First-principles data

the zirconium titanium chromium nitride Zr2TiCrN4 [Imma] was studied in PBEsol, where its density of states within about 0.4 eV of the Fermi energy equals 0.444 states/eV per atom, its spin polarization ratio near the Fermi energy equals -2.14 % and its maximum site-projected spin moment equals 1.686 μ_B.

Within r2SCAN, CrPd5Te [P4/mmm] is found to have a density of states within about 0.4 eV of the Fermi energy of 0.703 states/eV per atom and a maximum site-projected spin moment of 3.711 μ_B.

the aluminum tantalum carbide Al2TaC2 [C2/c] was studied in HSE06, where its density of states within about 0.4 eV of the Fermi energy equals 0.214 states/eV per atom.

W2Re2S5Te3 [P3m1] (+2% biaxial strain in the (0001) plane, other dimensions held) was studied in revTPSS, where its density of states within about 0.4 eV of the Fermi energy equals 0.407 states/eV per atom.

intermetallic Mg2GdCu [I4/mmm] (constrained to the Mg2GdAg lattice) was studied in r2SCAN, where its density of states within about 0.4 eV of the Fermi energy equals 0.489 states/eV per atom, its Voigt–Reuss–Hill shear modulus equals 10.59 GPa, its E_VRH equals 29.06 GPa, its maximum site-projected spin moment equals 7.442 μ_B, its ν (Hill average) equals 0.372 and its longitudinal sound velocity vl (polycrystalline) equals 3.197 km s⁻¹.

Within PBEsol, the strontium chromium oxide Sr3Cr2O8 [R-3m] (+0.75% uniaxial strain parallel to [0001]) is found to have a density of states within about 0.4 eV of the Fermi energy of 0.382 states/eV per atom, a spin polarization ratio near the Fermi energy of 97.78 %, an energy difference ΔE with respect to the unstrained lattice of 0.342 meV atom⁻¹ and an applied uniaxial stress (σ > 0 for tension) of 1.151 GPa.

Within TASK, the strontium niobium oxide SrNb2O5 [Cmmm] is found to have a density of states within about 0.4 eV of the Fermi energy of 0.198 states/eV per atom.

Within r2SCAN, Pd3Ni13 [P-6m2] is found to have a density of states within about 0.4 eV of the Fermi energy of 1.135 states/eV per atom, a spin polarization ratio near the Fermi energy of -75.20 % and a maximum site-projected spin moment of 0.872 μ_B.

the magnesium iron oxide Mg2FeO4 [Cmmm] (spin-parallel state) was studied in WC, where its density of states within about 0.4 eV of the Fermi energy equals 0.435 states/eV per atom, its spin polarization ratio near the Fermi energy equals -99.95 % and its maximum site-projected spin moment equals 1.703 μ_B.

Zr2Fe2GeSb [I-42d] was studied in r2SCAN, where its density of states within about 0.4 eV of the Fermi energy equals 0.366 states/eV per atom, its spin polarization ratio near the Fermi energy equals -84.57 % and its maximum site-projected spin moment equals 1.912 μ_B.

Hf3Se3Te5Zr [P3m1] was studied in vdW-DF-cx, where its density of states within about 0.4 eV of the Fermi energy equals 0.244 states/eV per atom.

the zinc titanium oxide ZnTi2O4 [Fd-3m] ((111) biaxial strain, ε = +2%) was studied in GFN1-xTB (tight binding), where its density of states within about 0.4 eV of the Fermi energy equals 1.309 states/eV per atom, its energy difference ΔE with respect to the unstrained lattice equals 3.534 meV atom⁻¹ and its half-trace of the in-plane stress tensor (compression negative) equals 2.321 GPa.